First-principles data

gas-phase reaction Si(vinyl)(OMe)3 → SiH(OMe)3 + C2H2 / r2SCAN-D4//PBE0-D3(BJ) (remark: not checked against measurements) / ΔH‡ (298 K), one step 363.1 kJ mol⁻¹
the gas-phase reaction Ru(EtCp)Et(CO)2 + SiH4 → Ru(EtCp)H(CO)2 + SiH3Et / PBE0-D3(BJ) (remark: not checked against measurements; oxidative addition wasn't searched) / single-step enthalpy of the transition state relative to separated reactants at 298 K 286.4 kJ mol⁻¹ / S(TS) − ΣS(separated reactants) at 298 K and 1 bar, one step -155 J/(mol K)